Simulation summary

## CoPd$_5$ (R32), at 6 GPa
LDA results
volume: 13.4 Å³ per atom

## I$_5$RbZn$_2$ (C2)
HSE06 results
formation energy: -1.05 eV per atom

## CoFeNi$_2$ (I4/mmm)
EAM (force field) results
shear modulus (Hill average): 63.85 GPa
Young's modulus (Hill average): 169.2 GPa
elastic constant C11: 199.9 GPa
elastic constant C12: 141.5 GPa
elastic constant C13: 143.8 GPa
elastic constant C33: 194.2 GPa

## Ti2TaIr (Ama2)
GGA-PBEsol results
volume: 15.7 Å³ per atom

## half-Heusler TiNiGe (F-43m), +2.4% uniaxial strain along [111]
HLE16 results
hole mass (harmonic mean over directions): 1.073 m_e

## HfPd$_7$ (Fm-3m), at 1.5 GPa
r²SCAN results
volume: 15.3 Å³ per atom

## Ta3V4 (I4/mmm)
r²SCAN results
formation energy: 0.03 eV per atom

## AgBrOPb (P4/nmm), at 2 GPa
r²SCAN+rVV10 results
lattice constant a: 3.896 Å
lattice constant c: 12.74 Å
density: 7.060 g/cm³
mean distance to the nearest neighbour: 2.529 Å
shortest distance from O to its first shell of neighbours: 2.295 Å
longest distance from O to its first shell of neighbours: 2.295 Å